Within LDA, a sheet of GeScSbTe4 (remark: doubtful) is found to have an ionization potential of 5.98 eV. An atomically thin sheet of MoSe₂ (+1% biaxial strain in its plane) was studied in PBE0@PBE, where its ionization potential equals 5.90 eV. An atomically thin sheet of PtTe₂ was studied in PBEsol, where its ionization potential equals 4.77 eV. Within HSEsol, an atomically thin sheet of ordered InTe₀.₅Se₀.₅ (+1.5% biaxial strain in its plane) (remark: doubtful: the step to a band edge, which was taken from another method's bands, may not hold here) is found to have an ionization potential of 5.93 eV.